Simulation summary

* Zr₂Si in No. 140, Zr–Si vacancy pair: r²SCAN (remark: not checked against measurements; its lowest form is 2 × Si vacancy plus Si on Zr's site; a lower path may exist; uses lower magnetic states in which it wasn't relaxed) migration volume in the basal plane 7.1 Å^3, Vineyard prefactor of the jump rate, basal-plane hop 5.7 THz